{"compound": "gas-phase dissociative ionization e⁻ + SnMe3(NHtBu) → SnMe2(NHtBu) + CH3⁺ + 2 e⁻", "method": "B2GP-PLYP-D3(BJ)//ωB97X-D3(BJ)", "remark": "not checked against measurements", "0 K thermochemical threshold energy [eV]": 12.56}
{"compound": "gas-phase dissociative electron attachment e⁻ + WCl5(NCMe) → WCl5⁻ + MeCN", "system": "NCMe: acetonitrile", "method": "ωB97M-V//ωB97X-D3(BJ)", "remark": "not checked against measurements; far from the other functionals", "0 K thermochemical threshold energy [eV]": -2.76}
{"compound": "gas-phase dissociative electron attachment e⁻ + GeMeI2 → GeI2 + CH3⁻", "method": "r²SCAN-D4//ωB97X-D3(BJ)", "remark": "not checked against measurements", "0 K thermochemical threshold energy [eV]": 1.51}
{"compound": "the gas-phase dissociative ionization e⁻ + GeHMe2Cl → GeHMeCl⁺ + CH3 + 2 e⁻", "method": "PBE0-D3(BJ)//ωB97X-D3(BJ)", "remark": "not checked against measurements", "0 K thermochemical threshold energy [eV]": 10.73}
{"compound": "the gas-phase ion-pair formation e⁻ + CoCp2 → CoCp⁺ + Cp⁻ + e⁻", "method": "r²SCAN-D4//ωB97X-D3(BJ)", "remark": "not checked against measurements; a ground state's spin is unsure", "0 K thermochemical threshold energy [eV]": 9.02}
{"compound": "gas-phase dissociative ionization e⁻ + TiCp(NMe2)3 → Ti(NMe2)3 + Cp⁺ + 2 e⁻", "method": "B2GP-PLYP-D3(BJ)//ωB97X-D3(BJ)", "remark": "not checked against measurements", "0 K thermochemical threshold energy [eV]": 11.94}
{"compound": "the gas-phase dissociative ionization e⁻ + HfHCl2 → HfCl2⁺ + H + 2 e⁻", "method": "B2GP-PLYP-D3(BJ)//ωB97X-D3(BJ)", "remark": "not checked against measurements", "0 K thermochemical threshold energy [eV]": 10.44}
{"compound": "gas-phase dissociative ionization e⁻ + MoCl2(PMe3)2 → MoCl2(PMe3)⁺ + PMe3 + 2 e⁻", "method": "PBE0-D3(BJ)//ωB97X-D3(BJ)", "remark": "not checked against measurements; a ground state's spin is unsure", "0 K thermochemical threshold energy [eV]": 8.35}
{"compound": "dissociative electron attachment to gas-phase HfCl₃Br yielding HfCl₃⁻ + Br", "method": "B2GP-PLYP-D3(BJ)//ωB97X-D3(BJ)", "remark": "not checked against measurements", "0 K thermochemical threshold energy [eV]": 3.28}
{"compound": "gas-phase dissociative electron attachment e⁻ + MoCp2(OH)2 → MoCp2(OH) + OH⁻", "method": "B2GP-PLYP-D3(BJ)//ωB97X-D3(BJ)", "remark": "not checked against measurements", "0 K thermochemical threshold energy [eV]": 1.33}
{"compound": "gas-phase dissociative ionization e⁻ + GeHMeCl2 → GeHCl2⁺ + CH3 + 2 e⁻", "method": "ωB97M-V//ωB97X-D3(BJ)", "remark": "not checked against measurements", "0 K thermochemical threshold energy [eV]": 11.53}
{"compound": "gas-phase dissociative ionization e⁻ + Zn(MeCp) → Zn + MeCp⁺ + 2 e⁻", "method": "CCSD(T)//ωB97X-D3(BJ)", "remark": "not checked against measurements; a ground state's spin is unsure", "0 K thermochemical threshold energy [eV]": 8.95}
{"compound": "loss of H⁻ from SiHF₃ on gas-phase electron attachment to leave neutral SiF₃", "method": "B2GP-PLYP-D3(BJ)//ωB97X-D3(BJ)", "remark": "not checked against measurements", "0 K thermochemical threshold energy [eV]": 3.67}
{"compound": "gas-phase dissociative electron attachment e⁻ + Ru(C2Me2)(CO)4 → Ru(CO)4⁻ + MeC≡CMe", "system": "C2Me2: 2-butyne", "method": "r²SCAN-D4//ωB97X-D3(BJ)", "remark": "not checked against measurements", "0 K thermochemical threshold energy [eV]": -1.00}
{"compound": "the gas-phase dissociative electron attachment e⁻ + cyclopentanone → C5H7O⁻ (SMILES O=C1[CH]CCC1) + H", "method": "ωB97M-V//ωB97X-D3(BJ)", "remark": "not checked against measurements", "0 K thermochemical threshold energy [eV]": 2.34}
{"compound": "gas-phase dissociative ionization e⁻ + GeH3(NHtBu) → GeH3⁺ + NHtBu + 2 e⁻", "method": "PBE0-D3(BJ)//ωB97X-D3(BJ)", "remark": "not checked against measurements", "0 K thermochemical threshold energy [eV]": 11.18}
{"compound": "the gas-phase dissociative electron attachment e⁻ + SiCl2BrI → SiCl2I⁻ + Br", "method": "CCSD(T)//ωB97X-D3(BJ)", "remark": "not checked against measurements", "0 K thermochemical threshold energy [eV]": 0.72}
{"compound": "the gas-phase dissociative ionization e⁻ + AlH(OSiMe3) → Al(OSiMe3) + H⁺ + 2 e⁻", "method": "B2GP-PLYP-D3(BJ)//ωB97X-D3(BJ)", "remark": "not checked against measurements", "0 K thermochemical threshold energy [eV]": 14.98}
{"compound": "gas-phase ion-pair formation e⁻ + SiMe3(SH) → SiMe3⁺ + SH⁻ + e⁻", "method": "B2GP-PLYP-D3(BJ)//ωB97X-D3(BJ)", "remark": "not checked against measurements", "0 K thermochemical threshold energy [eV]": 7.97}
{"compound": "the gas-phase dissociative ionization e⁻ + Mo(C2H4) → Mo + C2H4⁺ + 2 e⁻", "method": "ωB97M-V//ωB97X-D3(BJ)", "remark": "not checked against measurements", "0 K thermochemical threshold energy [eV]": 10.94}
{"compound": "gas-phase dissociative ionization e⁻ + Bi(OMe)2 → Bi(OMe)⁺ + OCH3 + 2 e⁻", "method": "ωB97M-V//ωB97X-D3(BJ)", "remark": "not checked against measurements", "0 K thermochemical threshold energy [eV]": 9.78}
{"compound": "the gas-phase dissociative ionization e⁻ + HfCp2Me2 → HfCp2Me⁺ + CH3 + 2 e⁻", "method": "PBE0-D3(BJ)//ωB97X-D3(BJ)", "remark": "not checked against measurements", "0 K thermochemical threshold energy [eV]": 8.39}
{"compound": "the gas-phase dissociative electron attachment e⁻ + AlMe2(tBu) → AlMe(tBu)⁻ + CH3", "method": "PBE0-D3(BJ)//ωB97X-D3(BJ)", "remark": "not checked against measurements", "0 K thermochemical threshold energy [eV]": 2.44}
{"compound": "the gas-phase dissociative electron attachment e⁻ + GaCl2(NC4H8) → GaCl(NC4H8) + Cl⁻", "system": "ligand: pyrrolidino", "method": "PBE0-D3(BJ)//ωB97X-D3(BJ)", "remark": "not checked against measurements", "0 K thermochemical threshold energy [eV]": 0.78}
{"compound": "gas-phase dissociative ionization e⁻ + BH(OMe) → BH + OCH3⁺ (rearranged) + 2 e⁻", "method": "PBE0-D3(BJ)//ωB97X-D3(BJ)", "remark": "not checked against measurements", "0 K thermochemical threshold energy [eV]": 12.63}
{"compound": "gas-phase reaction e + SnH₂(OH) → SnH(OH) + H⁺ + 2e", "method": "ωB97M-V//ωB97X-D3(BJ)", "remark": "not checked against measurements", "0 K thermochemical threshold energy [eV]": 14.96}
{"compound": "gas-phase ion-pair formation e⁻ + CF3CF=CHF → CHF=CF⁻ + CF3⁺ + e⁻", "system": "parent molecule: (Z)-1,2,3,3,3-pentafluoropropene", "method": "PBE0-D3(BJ)//ωB97X-D3(BJ)", "remark": "not checked against measurements", "0 K thermochemical threshold energy [eV]": 11.79}
{"compound": "dissociative electron attachment to gas-phase RuF₃Cl yielding RuF₃⁻ + Cl", "method": "ωB97M-V//ωB97X-D3(BJ)", "remark": "not checked against measurements; a ground state's spin is unsure", "0 K thermochemical threshold energy [eV]": -0.78}
{"compound": "the gas-phase ion-pair formation e⁻ + MoCl(OH) → MoCl⁺ + OH⁻ + e⁻", "method": "B2GP-PLYP-D3(BJ)//ωB97X-D3(BJ)", "remark": "not checked against measurements", "0 K thermochemical threshold energy [eV]": 10.38}
{"compound": "gas-phase ion-pair formation e⁻ + isoprene → CH3C(CH2)CCH2⁺ + H⁻ + e⁻", "system": "parent molecule: 2-methyl-1,3-butadiene", "method": "PBE0-D3(BJ)//ωB97X-D3(BJ)", "remark": "not checked against measurements", "0 K thermochemical threshold energy [eV]": 10.84}
{"compound": "the gas-phase dissociative electron attachment e⁻ + Ir(hfac)(C2H4)2 → Ir(hfac)(C2H4)⁻ + C2H4", "system": "hfac: hexafluoroacetylacetonato", "method": "PBE0-D3(BJ)//ωB97X-D3(BJ)", "remark": "not checked against measurements", "0 K thermochemical threshold energy [eV]": 0.40}
{"compound": "dissociative electron capture by gaseous SnF₃(NH₂) to form the SnF₃⁻ anion and neutral NH₂", "method": "ωB97M-V//ωB97X-D3(BJ)", "remark": "not checked against measurements", "0 K thermochemical threshold energy [eV]": -1.04}